First-principles data

nickel (Ni) (space group Fm-3m), cadmium impurity atom on the (111) facet, top-layer Cd_Ni substitution at the foot of the A step, unreconstructed (557) vicinal with 12.0 Å wide terraces, 1 Cd per 7.3 Å of step by r²SCAN+rVV10 on rescaled PBEsol geometries -> μ(Cd) 0.0 Bohr magnetons